First-principles data

At the r2SCAN meta-GGA level, Sr₃Sc₂O₅S (P4/mmm, No. 123) (ε_biax = +2.25% in the (001) plane, all other strains zero) shows a theoretical smallest direct gap of 3.833 eV.

At the MACE-MPA-0 (machine-learned potential) level, BeZn₃S₄ (I4̄2m, No. 121) shows a ΔE_f of -0.9 eV atom⁻¹.

At the DFT (PBEsol) level, ScNb₂Mo (Immm, No. 71) shows an intrinsic resistivity at 300 K of 39 μΩ·cm.

According to DFT (PBEsol), hcp Ru (P63/mmc) (-1% uniaxial strain along [1-100]) (remark: without LO-TO splitting) has a highest phonon wavenumber at q = 0 (without LO–TO splitting) of 263 cm-1.

At the MACE-MPA-0 (machine-learned potential) level, BaZnGe₃ (I4mm, No. 107) shows an average volume per atom of 23 Å³ per atom.

According to DFT (PBEsol), Mg₂SnSiAs₄ (I4̄, No. 82) has a bulk modulus B_0 of 56 GPa.

At the DFT (PBEsol) level, MgPb₃S₄ (P3m1, No. 156) shows a ΔE_f of -0.6 eV atom⁻¹.

According to DFT (PBEsol), CaIr2SiGe (I4mm) (+2% biaxial strain in the (100) plane) has a density of states N(E) averaged over approximately E_F ± 0.2 eV of 0.288 states/eV per atom, an energy relative to the unstrained structure of 10.52 meV/atom and a mean in-plane stress (negative in compression) of 4.733 GPa.

According to r2SCAN-L, TaNbSiGe (Pmm2) has an average volume per atom of 17 Å³ per atom.

At the DFT (PBEsol) level, CaMg₂VO₄ (Cmmm, No. 65) (remark: not the ground state) shows a mixing energy relative to Mg₃VO₄ and Ca₃VO₄ in the Cmmm structure of 45.84 meV/atom, a Hill-averaged Poisson ratio of 0.226, a v_L (polycrystal) of 8.264 km s⁻¹, a polycrystalline shear wave velocity of 4.915 km s⁻¹ and a Debye temperature from elastic constants of 740.5 K.

According to r2SCAN+D3(BJ)-ATM, Zn2SnSe4 (I-4) (at 1.5 GPa) has a ⟨ε_∞⟩ of 7.276 and an orientationally averaged refractive index in the long-wavelength limit of 2.697.

At the r2SCAN meta-GGA level, ReNi₅ (Cmmm, No. 65) shows a ΔE_f of 0.1 eV atom⁻¹.

At the SevenNet-l3i5 (machine-learned potential) level, V2Ir3Al (P4/mmm) shows a lowest optical-branch frequency at the BZ center (negative for an imaginary mode) of 53.53 cm-1.

At the HSE06 hybrid DFT level, Cd₃Zn₂Se₃STe (Cm, No. 8) (uniaxially strained by +1% along [010]) shows a lowest optical-branch frequency at the BZ center (negative for an imaginary mode) of 36.20 cm-1.

According to DSH, GaAlBP3 (P3m1) (+0.75% biaxial strain in the (0001) plane) has a theoretical E_g of 1.8 eV.

At the DFT-LDA level, Cu₂GaSi (P4/mmm, No. 123) (constrained to the Ni₂GaSi lattice) (remark: doubtful) shows an average electron speed at the Fermi level of 8.793 10⁵ m/s.